LAK on r²SCAN geometries gives an O atom (bonded to 3 In; 2.94 Å from the defect) at an O vacancy holding one H (charge +1; as H on metal; the missing O was bonded to 2 In and 1 Ga; nearest metals Ga at 1.9 Å, In at 2.1 Å, In at 2.4 Å, Ga at 3.0 Å and In at 3.1 Å) in amorphous InGaO_x (In/Ga = 2/1) (remark: such values missed their lab check; a learned potential made the glass) a quadrupole coupling C_Q of ¹⁷O of 5.86 MHz.
r²SCAN predicts that an O atom (bonded to 2 In and 2 Zn; to 1 In and 3 Zn without the defect; 2.84 Å from the defect) at interstitial H (charge -1; as a hydroxyl; nearest metals Zn at 2.5 Å, Zn at 2.6 Å, Zn at 2.7 Å, Zn at 2.7 Å and Zn at 2.8 Å) in amorphous InZnO_x (In/Zn = 1/3) (remark: such values missed their lab check; a learned potential made the glass; it may ionize in a larger cell; metals trap two of the electrons, and in HSE06 such forms are almost never as stable as charge +1; includes a lasting rearrangement of the glass) has a quadrupole coupling C_Q of ¹⁷O of -0.63 MHz and a field-gradient asymmetry η of 0.32.
r²SCAN gives an O atom (bonded to 3 Ga; 3.57 Å from the defect) at an O vacancy holding one H (charge -1; as H on metal; the missing O was bonded to 3 Ga; nearest metals Ga at 1.9 Å, Ga at 2.0 Å, Ga at 2.2 Å, Ga at 3.0 Å and Ga at 3.2 Å) in Ga<sub>2</sub>O<sub>3</sub> in the amorphous phase (remark: such values missed their lab check; a learned potential made the glass; metals trap two of the electrons) a quadrupole coupling C_Q of ¹⁷O of 4.75 MHz and a field-gradient asymmetry η of 0.26.
r²SCAN gives an O atom (bonded to 2 In and 1 Ga; 2.71 Å from the defect) at interstitial H (charge -1; as H on metal; nearest metals Ga at 1.5 Å, Ga at 2.6 Å, Ga at 2.9 Å, In at 2.9 Å and Ga at 3.0 Å) in amorphous InGaO_x (In/Ga = 1/1) (remark: such values missed their lab check; a learned potential made the glass; usually not the lowest form at this charge; includes a lasting rearrangement of the glass) a quadrupole coupling C_Q of ¹⁷O of 6.86 MHz and a field-gradient asymmetry η of 0.14.
LAK on r²SCAN geometries gives an O atom (bonded to 2 Ga and 1 Zn; 3.27 Å from the defect) at an O vacancy (charge 0; the missing O was bonded to 2 Ga and 1 Zn; nearest metals Ga at 1.5 Å, Ga at 1.6 Å, Zn at 2.4 Å, Zn at 3.1 Å and Ga at 3.2 Å) in amorphous Ga-Zn oxide (Ga:Zn = 2:1) (remark: such values missed their lab check; a learned potential made the glass) a quadrupole coupling C_Q of ¹⁷O of 4.65 MHz.
HSE06 on r²SCAN geometries gives an O atom (bonded to 1 Ga and 3 Zn; 2.52 Å from the defect) at an O vacancy with one H 4.2 Å away (charge -1; as H on metal; the missing O was bonded to 1 Ga and 3 Zn; the metals nearest to the vacant site are Zn at 1.4 Å, Zn at 1.4 Å, Zn at 1.6 Å, Zn at 3.4 Å and Zn at 3.4 Å) in amorphous phase of In-Ga-Zn-O with 1:3:6 cation stoichiometry (remark: such values missed their lab check; a learned potential made the glass; metals trap two of the electrons, and in HSE06 such forms are almost never as stable as charge +1; the sign means little, as η is near 1) a quadrupole coupling C_Q of ¹⁷O of 3.42 MHz.
r²SCAN gives an O atom (bonded to 1 In and 2 Ga; 2.90 Å from the defect) at interstitial H (charge +1; as a hydroxyl; nearest metals Ga at 2.4 Å, Ga at 2.6 Å, Ga at 2.9 Å, Ga at 2.9 Å and In at 3.1 Å) in amorphous In-Ga oxide (In:Ga = 1:5) (remark: such values missed their lab check; a learned potential made the glass; includes a lasting rearrangement of the glass) a quadrupole coupling C_Q of ¹⁷O of 4.67 MHz and a field-gradient asymmetry η of 0.54.
LAK on r²SCAN geometries gives an O atom (bonded to 2 In and 1 Ga; 2.50 Å from the defect) at an O vacancy holding one H (charge -1; as H on metal; the missing O was bonded to 2 In and 2 Zn; nearest metals In at 1.7 Å, Zn at 1.9 Å, In at 2.1 Å, Zn at 2.4 Å and Ga at 3.4 Å) in non-crystalline InGaZnO<sub>4</sub> formed by cooling at 3 kelvin per picosecond (remark: such values missed their lab check; a learned potential made the glass; it may ionize in a larger cell; metals trap two of the electrons, and in HSE06 such forms are almost never as stable as charge +1) a quadrupole coupling C_Q of ¹⁷O of 5.14 MHz.